First-principles data

| formula | symmetry | case | method | remark | result |
|---|---|---|---|---|---|
| gas-phase reaction TaH → Ta + H | - | - | r²SCAN-D4//PBE0-D3(BJ) | not checked against measurements; spin-orbit coupling is treated only roughly; a ground state's spin is unsure | bond dissociation enthalpy, ΔH_298 248.6 kJ mol⁻¹ |
| the gas-phase dissociative ionization e⁻ + ZnCl(hfac) → ZnCl + hfac⁺ (rearranged) + 2 e⁻ | - | hfac: hexafluoroacetylacetonato | PBE0-D3(BJ)//ωB97X-D3(BJ) | not checked against measurements | thermochemical reaction threshold ΔE(0 K) 14.21 eV |
| Pd2Si | P-62m | randomly placed Si vacancies, 3.2 per 100 lattice sites, or 10% of the Si sites | r²SCAN on PBEsol geometries | many defects may have changed form on relaxing | density of states at the Fermi level 0.29 states/(eV atom) |
| clean (100) surface of TiN | - | B atom (bonded to 3 Cl, and to N of the surface) of intact adsorbed BCl3, surface concentration Γ = 0.86 nm⁻² | r²SCAN ΔSCF on r²SCAN+rVV10 geometries | not checked against measurements | B 1s CLS relative to B coordinated to 3 Cl in an isolated BCl₃ molecule, with the pre-adsorption surface work function added -4.34 eV; B 1s binding-energy shift excluding final-state relaxation, with the pre-adsorption surface work function added (reference: B bonded to 3 Cl in gas-phase BCl₃) -1.58 eV; B 1s binding-energy shift due to final-state effects, relative to boron bonded to 3 chlorine atoms in gaseous BCl₃, after adding the work function of the surface without adsorbates -2.76 eV |
| gas-phase dissociation GaH2(NMe3)⁻ → GaH2⁻ + NMe3 | - | - | ωB97M-V//ωB97X-D3(BJ) | not checked against measurements | E_diss at 0 K 0.27 eV |
| gaseous [AlMe2(NMe2)]2 | - | - | PBE0-D3(BJ) | - | μ 0.84 D; ε_HOMO -7.04 eV; calculated HOMO/LUMO gap, ΔE_H-L 6.66 eV; ZPE 816.9 kJ mol⁻¹; standard molar entropy at 298 K 581 J/(mol K); harmonic vibrational frequency of the most intense IR band 713 cm⁻¹ |
| elementary reaction TiCl₄* → TiCl₃* + Cl* on the Si-terminated (111) surface of C54-phase TiSi₂ at a preadsorbed Ti coverage of 17.6 nm⁻² | - | surface cell area 1.36 nm² | RPBE//rev-vdW-DF2 | it may split as it lands; the program warned about an electronic state | activation barrier relative to the adsorbed reactant 0.05 eV |
| acetylacetone (enol) adsorbed on fluorinated monoclinic HfO2(-111), with 18.3 F per nm² | - | coverage 0.76 × 10¹⁴ cm⁻², molecular state | r²SCAN+rVV10 | the surface is metastable, as it has a lower form; a bond of the surface opens | length of the shortest adsorbate-to-surface O-Hf bond 1.98 Å; shortest hydrogen bond donated by the adsorbate's O-H group, H···F distance 1.75 Å; largest O-H bond length change, adsorbed minus free molecule -0.046 Å; largest C-O bond length change, adsorbed minus free molecule 0.041 Å; largest change in C-C bond length on adsorption -0.034 Å |
| Si(100)-(2×1), with one H on each dimer atom | - | etch step (*Ge)(*Si)(*SiH)SiF + HF(g) → (*Si)(*SiH)SiF2 + *GeH (HF breaking the Si-Ge back bond; Ge in place of one of the site's Si neighbours), 1.18 nm² cell | r²SCAN+rVV10 | - | length of the Si–F bond formed in the reaction, in the product geometry 1.60 Å; length of the Ge–H bond formed in the reaction, in the product geometry 1.54 Å |
| displacement of one H₂O from [Ce(HO₂)₂(H₂O)₅]²⁺(aq) by HO₂⁻(aq) to form [Ce(HO₂)₃(H₂O)₄]⁺(aq) | - | ligand, in any protonation state: peroxide | ωB97M-V/SMD//B3LYP-D4 with no outer waters | this method missed its lab check; the method's mean absolute error on like measurements is 8.1 log units | log10 of the association constant at 25 °C 19.8; standard Gibbs energy of reaction (Δ_rG°) at 25 °C -113.2 kJ mol⁻¹ |
| gas-phase reaction AlCl3 + H2S → AlCl2(SH) + HCl | - | - | transition-state theory on ωB97M-V | not checked against measurements; the saddle lies below the separated products; the barrier from the reactants' complex may be much higher | log10 of the rate per molecule in s⁻¹ at a co-reactant partial pressure of 100 Pa and 200 °C 1.0; log10 of the rate per molecule in s⁻¹ at a co-reactant partial pressure of 100 Pa and 300 °C 1.4; log10 of the rate per molecule in s⁻¹ at a co-reactant partial pressure of 100 Pa and 400 °C 1.6 |
| Hf₀.₅Zr₀.₅O₂ + 3.12 at.% Ga + 3.12 at.% Ta (cation basis), orthorhombic Pbca, antipolar | - | 0 GPa, Hf₁₅Zr₁₅GaTaO₆₄ quasirandom supercell, single configuration | LDA | not checked against measurements | E − E_Pca2_1 -12.9 meV per formula unit |
| amorphous SiO2 with 4.1 OH per nm² | - | reaction Ru(tmm)(CO)3 → Ru(tmm)(CO)2* + CO (Ru(tmm)(CO)3 = tricarbonyl(trimethylenemethane)ruthenium) at a full inhibitor layer of (3-aminopropyl)triethoxysilane (bound by APTES + H* → SiC7H18NO2* + C2H6O; 1.4 per nm²), less one molecule per cell,, 1.45 nm² cell, gas at 10 Pa | transition-state theory on r²SCAN+rVV10 | not checked against measurements; one patch of a glass that a learned potential made; the slab has a lower form; with estimated vibrations | log10 of the site-normalised net rate (s⁻¹) at 150 °C, parallel reactions not considered -14.3; log10 of the site-normalised net rate (s⁻¹) at 250 °C, parallel reactions not considered -11.9; log10 of the site-normalised net rate (s⁻¹) at 350 °C, parallel reactions not considered -10.2 |
| InGaZnO₄ (amorphous, low density, 5.53 g/cm³) | - | Ga atom (with a share of the trapped electrons; neighbours O at 1.87, 1.91 and 1.96 Å; nearest metal Zn at 2.61 Å; 1.46 Å from the defect) at an O vacancy (charge 0; the missing O was bonded to 1 In, 1 Ga and 1 Zn; nearest metals Ga at 1.5 Å, Zn at 1.7 Å, In at 2.1 Å, Ga at 2.8 Å and Ga at 3.3 Å) | LAK on r²SCAN geometries | such values missed their lab check; a learned potential made the glass | C_Q (e²qQ/h) of ⁷¹Ga -18.7 MHz; asymmetry parameter η of the electric field gradient tensor 0.48 |
| gaseous MoH6 | - | name: molybdenum hexahydride | binary-encounter-Bethe (BEB) theory on Hartree-Fock orbitals with an ωB97M-V threshold | not checked against measurements; Hartree-Fock's electronic state may differ from DFT's | maximum of the total ionization cross section σ_ion(E) for electron collisions 8.31 Å²; position of the maximum in the electron ionisation cross-section 66 eV |
| reaction Mo(N(CH3)2)* + H* → Mo* + HN(CH3)2* on Si-terminated hexagonal MoSi2(10-11) | - | - | harmonic transition-state theory on r²SCAN+rVV10//rev-vdW-DF2 | the same calculation in rev-vdW-DF2 missed its lab check on barriers; the saddle is only one stage's, and another may be higher; DFT didn't follow the whole path | log10 k_fwd (s⁻¹ per site, unit coverages) at 200 °C -8.4; log10 k_fwd (s⁻¹ per site, unit coverages) at 300 °C -4.7; log10 k_fwd (s⁻¹ per site, unit coverages) at 400 °C -2.1; log₁₀(k_−1/s⁻¹), reverse step, per site with θ = 1 for each reacting adsorbate, T = 300 °C 5.9 |
| gas-phase reaction HfCpCl3 + Si(NH2)4 → Hf(NH2)CpCl2 + SiCl(NH2)3 | - | second reactant: a molecular model of an amino group; surface modeled: silicon nitride | transition-state theory with Eckart tunneling on r²SCAN-D4//ωB97X-D3(BJ) | not checked against measurements; the pair has a much lower bound form, so the molecule may stay on the site instead; another of the model's groups binds in the highest saddle, which may lie too low; overstated, as the saddle lies below the reactants | log10 of the bimolecular rate constant in cm³/(molecule·s) at 100 °C (high-pressure limit) -15.6; log10 of the bimolecular rate constant in cm³/(molecule·s) at 200 °C (high-pressure limit) -15.9; log10 of the bimolecular rate constant in cm³/(molecule·s) at 300 °C (high-pressure limit) -16.1; log10 of the bimolecular rate constant in cm³/(molecule·s) at 400 °C (high-pressure limit) -16.2 |
| V_O defect in the interface region of a-Al₂O₃ on a-InGa₃Zn₂O₈ | - | 4.2 Å from interface 1 in a-Al₂O₃, coordinated by 4 Al | HSE06 | one site in one model; shallow levels aren't counted; a lower structure may be missing | thermodynamically stable charge state for all Fermi levels in the gap of amorphous InGa₃Zn₂O₈ 2 e |
| aqueous conversion of [Zn(C4H4O6)(H2O)5] (octahedral, singlet, ligand bound by 1 carboxyl O, protonated at alcohol O ×2) to [Zn(C4H4O6)(H2O)3] (octahedral, singlet, ligand bound by 1 alcohol OH and 2 carboxyl O, protonated at alcohol O and coordinated alcohol O) | - | balanced by liquid water; ligand, in any protonation state: L-tartrate | ωB97M-V/SMD//B3LYP-D4 with 12 explicit outer waters and a learned potential's vibrations | not checked against measurements; unsure by about 10 kJ/mol | ΔG° at 25 °C 8.0 kJ mol⁻¹ |
| reaction Cu(acac)2* → Cu(CH3C(O)CHC(CH2)O)(acac)* + H* on Al-terminated θ-CuAl2(001) precovered with 2.7 C2H5 per nm² | - | 1.83 nm² cell, acac: acetylacetonate | harmonic transition-state theory on optB88-vdW//rev-vdW-DF2 | the same calculation in rev-vdW-DF2 missed its lab check on clean surfaces' barriers; the surface itself rearranges; a bond is so stretched that an adsorbate may be little more than its pieces; it may split as it lands; may be too fast, as any rise to the separated fragments isn't counted | base-10 logarithm of the forward reaction rate constant in s⁻¹ at 200 °C 5.2; base-10 logarithm of the forward reaction rate constant in s⁻¹ at 300 °C 6.6; base-10 logarithm of the forward reaction rate constant in s⁻¹ at 400 °C 7.5 |
| Si2N2O | Cmc21 | Cu on Si's site, charge 0, spin 3/2, about C1 symmetry, nucleus: Si with 1 O at 1.61 Å and 3 N at 1.71 to 1.77 Å, 3.16 Å from the atom with the most spin | PBEsol on HSE06 geometries | the isotropic part lacks core polarization | ²⁹Si isotropic hyperfine coupling constant 2.78 MHz; A_dip(²⁹Si) (A∥ = A_iso + 2A_dip) -0.59 MHz |
| substitutional fluorine impurity (F_O) in amorphous In-Ga-Zn-O of composition In:Ga:Zn = 3:2:1 | - | site: O, original bond lengths: O–Ga 1.88 and 1.89 Å, O–In 2.25 and 2.29 Å | HSE06 | a learned potential made the glass; not checked against measurements; one site in one model; includes a lasting rearrangement of the glass | charge-state transition level (+/−) under the CBM -0.63 eV |
| wurtzite-type GaN with gadolinium substituted on 4.17% of the cation sites | - | 0 GPa, Ga₄₆Gd₂N₄₈ quasirandom supercell, single configuration | HSE06 | this method missed its lab check; 4f levels left out | calculated E_g (counting any defect levels) 3.20 eV |
| Ru(0001)-(2×2) with 0.25 ML of O in hcp sites | - | surface Ru atom (bonded to 9 Ru, and to N of the adsorbate; 1.2 Å below the adsorbate-free surface's top heavy atom; one of 2 alike) beside intact adsorbed 1,3-dimethylimidazol-2-ylidene, surface concentration Γ = 0.99 nm⁻² | r²SCAN+rVV10 | a bond of the surface opens | length of the shortest ruthenium–ruthenium bond 2.55 Å; maximum Ru–Ru bond length 2.84 Å; length of the Ru-N bond to the adsorbed species 2.15 Å |